DFT results

compound  space group  case  method  remark  result
Sr3AsI3  I4132  -  r2SCAN meta-GGA  -  modulus of rigidity 13 GPa; Young's modulus 32 GPa
Y2Ni  P3m1  -  DFT (PBEsol)  -  calculated Eg 0.00 eV
LiMoO3  P-1  -  HSE06 hybrid DFT  -  calculated Eg 2.21 eV
Cd3BeTe4  P63mc  -  HSE06 with spin-orbit coupling  -  difference between the direct and fundamental band gaps (HSE06+SOC) 0.00 eV; SOC-induced band gap narrowing (HSE06) 0.30 eV
LiRh4In5  Cmmm  -  r2SCAN+rVV10  -  net spin moment 0.00 μ_B/atom
CaIr2Si2  P4/nmm  (103)-oriented surface  r2SCAN meta-GGA  -  surface formation energy 1.54 J/m²
TiMoAl6  Cmmm  -  r2SCAN meta-GGA  -  atomic volume 15.1 A^3/atom
WPtAg  P4/nmm  -  r2SCAN meta-GGA  -  modulus of rigidity 70 GPa; Young's modulus 189 GPa
Nd2Ge3O9  P-1  -  r2SCAN meta-GGA  4f moments left out  net spin moment 0.00 μ_B/atom
MgCN2  R-3m  -  r2SCAN+rVV10  -  atomic volume 10.8 A^3/atom
NaTa(BO3)2  R-3  ion: H, by: interstitial, directions: 3  r2SCAN (on a learned potential's structures, which DFT didn't relax again where its forces were small, with any size correction from that potential's own relaxations)  here with no correction for the supercell's size  activation barrier for interstitial hydrogen migration in three dimensions 1.01 eV
ZnGa2AlGeN5  P1  -  r2SCAN meta-GGA  -  E_form -0.69 eV atom⁻¹
PdAl3F12  P-1  -  r2SCAN meta-GGA  the magnetic order is undecided  largest atomic magnetic moment 0.65 Bohr magnetons; saturation magnetization 0.07 T; energy by which FM order is favored over the best competing order 0.0 meV per magnetic atom
SrCaN  P3m1  -  vdW-DF-cx  -  sliding barrier ΔE_slide 0.25 meV/Å^2; interlayer sliding barrier (at the harder gap if there are two) 0.49 meV/Å^2
BaZr2CAs2  P4/mmm  -  r2SCAN meta-GGA  -  ρ_calc 5.83 g/cm3; E_compound − E_competing phases 179 meV/atom; energy of cohesion 5.50 eV atom⁻¹; DOS at the Fermi level 0.12 per eV per atom
Sr29La2O32  I4/mmm  -  HSE06 hybrid DFT  -  calculated Eg 4.58 eV
CaCu3Rh4O12  Im-3  -  r2SCAN meta-GGA  -  ρ_calc 6.87 g/cm3; E_compound − E_competing phases 9 meV/atom; energy of cohesion 4.61 eV atom⁻¹; DOS at the Fermi level 0.49 per eV per atom
Sr2NiNbO6  I4/m  -  r2SCAN meta-GGA  the magnetic order is undecided  largest atomic magnetic moment 0.92 Bohr magnetons; saturation magnetization 0.00 T; energy by which FM order is favored over the best competing order -1 meV per magnetic atom
In2Te2Se  Cc  interstitial Ag  r2SCAN+rVV10  -  volume change on inserting one Ag atom 18.6 Å3; change in the cell's net magnetic moment due to a single silver interstitial 0.00 Bohr magnetons
K2Sn2O3  I213  -  r2SCAN+rVV10  -  compression modulus 30 GPa
Hg3O(AsO4)  P21/c  -  r2SCAN meta-GGA  -  compression modulus 44 GPa
In4SbAsP2  I-4  -  HSE06 hybrid DFT  -  calculated Eg 0.75 eV
Y6NiCuGe4  P2/c  -  r2SCAN meta-GGA  -  ρ_calc 5.84 g/cm3; E_compound − E_competing phases 93 meV/atom; energy of cohesion 4.83 eV atom⁻¹; DOS at the Fermi level 0.63 per eV per atom
Y2ReO6  P42/mnm  -  r2SCAN meta-GGA  -  ρ_calc 6.28 g/cm3; E_compound − E_competing phases 92 meV/atom; energy of cohesion 6.54 eV atom⁻¹